Computed values

[DFT (r2SCAN)] Cu2S3Si(110) surface [Cmc21, orthorhombic], film thickness 5.4 Å: electron affinity = 4.55 eV
[DFT (r2SCAN)] LaSSeTl(11-20) surface [R3m, rhombohedral], film thickness 6.4 Å: electron affinity = 2.76 eV
[DFT (r2SCAN)] O6Sr2TiZr(100) surface [I4/m, tetragonal], film thickness 11.2 Å: electron affinity = 2.96 eV
[r²SCAN+SOC] LaO4V(001) surface [I41/a, tetragonal], film thickness 14.8 Å: electron affinity = 3.65 eV